BEEF-vdW run on RhPdTe2 (space group P-3m1, trigonal) finished: volume = 21.8 Å³ per atom
hybrid DFT (HSE06) run on Rb2S (space group Pnma) finished: calculated band gap = 3.12 eV
r²SCAN+rVV10 run on Mo2Nb2O11 (space group Imm2, orthorhombic) finished: density = 4.70 g/cm³, cohesive energy = 6.24 eV/atom
VASP (PBE+U) run on Pd(100)|MgO|NiO|MgO at −0.7% strain finished: work function = 3.49 eV, ordering energy = 80.6 meV, work of separation = 0.678 J/m²
DFT (r2SCAN) run on NiTmGe3 (131) surface (space group Cmmm, orthorhombic), ISPIN = 1 finished: surface energy = 1.07 J/m²
HSE06 defect energies with mass action run on niobium-doped WSe2 with a dopant concentration of 10^19.83 cm⁻³, annealed at 425 °C after growth at 900 °C, an anion share of 0.3 and a hydrogen partial pressure of 10^−3.5 bar (remark: an upper limit) finished: log10 of the compensating charge per cm³ = 12
DFT (r2SCAN) run on Si: the Si(001) surface with 3 N and 2 O added, structure 16db6d finished: energy from the start = -0.31 eV
DD-r²SCANH with spin-orbit coupling run on Mg2TlRbF6 (space group Fm-3m, cubic) finished: excess of the least direct gap over the band gap by DD-r2SCANH = 0.07 eV
band alignment (HSE06, as a correction to r²SCAN+rVV10) run on Cd2SrBr6 (0001) surface (space group R-3, rhombohedral), against: CdTe finished: barrier for electrons from CdTe by HSE06 = 0.34 eV, barrier for holes from CdTe by HSE06 = 2.29 eV, limiting barrier from CdTe by HSE06 = 0.34 eV
DFT (r2SCAN) run on B4AsP3 (space group I-42m, tetragonal) finished: density = 3.61 g/cm³, energy above competing phases = 13 meV/atom, cohesive energy = 5.11 eV/atom
r²SCAN+rVV10 run on PdInCl7 (space group C2/m) finished: density = 3.51 g/cm³, energy above competing phases = 45 meV/atom, cohesive energy = 2.73 eV/atom
DFT (r2SCAN) run on InPd2Ba2 (space group Fdd2, orthorhombic) finished: volume = 28.7 Å³ per atom
r²SCAN, against HSE06's band edges run on PbCdP14 (space group Pnma, orthorhombic), H interstitial defect finished: defect's donor level, below the conduction-band bottom = 0.67 eV, defect's acceptor level, above the valence-band top = 1.43 eV, defect's deepest level, from the nearer band edge = 0.67 eV
r²SCAN+rVV10 run on In2BaSiSe6 (110) surface (space group I422, tetragonal) finished: surface energy = 0.34 J/m²
r²SCAN+rVV10 run on Cs2Pt5GaP2 (space group P4/mmm) finished: density = 9.09 g/cm³, cohesive energy = 4.83 eV/atom, states at Fermi level = 0.28 per eV per atom
DFT (PBEsol) run on TcW4P5 (space group Amm2, orthorhombic) finished: formation energy = -0.51 eV per atom
DFT (r2SCAN) run on YBa2AsO6 (space group Fm-3m, cubic) finished: shear modulus = 91.9 GPa, Young's modulus = 230 GPa
r²SCAN+rVV10 run on La4O4ICl3 (space group P4mm, tetragonal) finished: net magnetic moment = 0.00 μB per atom
DFT (r2SCAN) run on TaRuP (space group Pnma) finished: formation energy = -0.84 eV per atom
hybrid DFT (HSE06) run on PbLi2Cl6 (space group P-31m, trigonal) finished: calculated least direct gap = 1.95 eV
HSE (25% exact exchange in Si, 33% in Ge) defect energies with mass action run on Ge with 30% Si, doped with 10^20.35 cm⁻³ Ga, grown at 900 °C finished: log10 of the holes per cm³ = 20.35
vdW-DF3-opt2 run on TlSbO3 (space group P-31c, trigonal) finished: net magnetic moment = 0.00 μB per atom
DFT (r2SCAN) run on Pa8ThLa (space group P4/nmm, tetragonal) (remark: the magnetic order is undecided) finished: net magnetic moment = 0.02 μB per atom
PBE bands corrected to HSE06 with PBE electron-phonon scattering, in energy-diffusion and device equations run on 20 µm of 4H-BAs, doped to 3.7e15 cm⁻³ finished: breakdown voltage = 576 V, peak field at breakdown = 0.865 MV/cm